We ran rev-vdW-DF2 on c-C(CH3)CH2CH2CH2CH on HfN(100) with mixed Hf/N termination (remark: this method missed its lab check) and found that its adsorption energy (negative if bound) is -1.02 eV and its formation energy (against CH4(g) and H2(g)) is 4.23 eV.
We ran HSE06 ΔSCF on an N atom (bonded to 4 Ga at 1.91 to 1.99 Å; 2.3 Å from the defect's centre; 3.6 Å into the GaN from the interface at the N face (000-1) of GaN) at interstitial H (charge -1; 2.3 Å into the GaN from the interface at the N face (000-1) of GaN) in a stack of coherently strained Al0.25Ga0.75N on GaN(0001) (remark: atoms' shifts narrowly missed their lab check; one small model of the interface; the alloy is an ordered stand-in) and found that its core-level N 1s binding-energy shift (relative to the mean line inside the GaN without the defect) is -0.62 eV.